Calculated properties

At the r2SCAN+rVV10 level, As3 Ba6 O1 in No. 36 shows a principal component of the electric field gradient at the oxygen site of -0.85 ×10²¹ V/m², a η_Q(O) of 0.01, an O NQCC (absolute value) of 0.524 MHz and a maximum oxygen nuclear quadrupole resonance (NQR) frequency of 0.157 MHz.

According to DFT (r2SCAN), Ga2 Pt4 Sc1 Zn1 in No. 123 has a principal component of the electric field gradient at the scandium site of 0.24 ×10²¹ V/m², a η_Q(Sc) of 0.00, a Sc NQCC (absolute value) of 1.27 MHz, a maximum scandium nuclear quadrupole resonance (NQR) frequency of 0.273 MHz, a principal component of the electric field gradient at the zinc site of 1.58 ×10²¹ V/m² and a η_Q(Zn) of 0.00.

According to r2SCAN+rVV10, C₂₇H₂₇NO₄ in No. 1 has a principal component of the electric field gradient at the nitrogen site of -8.08 ×10²¹ V/m², a η_Q(N) of 0.19, a N NQCC (absolute value) of 3.99 MHz and a maximum nitrogen nuclear quadrupole resonance (NQR) frequency of 3.19 MHz.

According to DFT (r2SCAN), Ba1 Sn2 Y1 in No. 123 has a principal component of the electric field gradient at the tin site of 9.10 ×10²¹ V/m² and a η_Q(Sn) of 0.00.

According to DFT (r2SCAN), TlCr3V2S8 in Cm has a principal component of the electric field gradient at the thallium site of -4.44 ×10²¹ V/m² and a η_Q(Tl) of 0.04.

At the r2SCAN+rVV10 level, C14H10ClNO2 in Cc shows a principal component of the electric field gradient at the nitrogen site of -9.88 ×10²¹ V/m², a η_Q(N) of 0.30, a N NQCC (absolute value) of 4.88 MHz, a maximum nitrogen nuclear quadrupole resonance (NQR) frequency of 4.03 MHz, a principal component of the electric field gradient at the chlorine site of 34.8 ×10²¹ V/m² and a η_Q(Cl) of 0.12.

According to DFT (r2SCAN), Fe2 Ir1 Rh5 in No. 139 has a principal component of the electric field gradient at the iron site of -1.47 ×10²¹ V/m² and a η_Q(Fe) of 0.65.

At the DFT (r2SCAN) level, Al1 As2 O7 Rb1 in No. 2 shows a principal component of the electric field gradient at the aluminum site of 0.71 ×10²¹ V/m², a η_Q(Al) of 0.28, an Al NQCC (absolute value) of 2.50 MHz and a maximum aluminum nuclear quadrupole resonance (NQR) frequency of 0.739 MHz.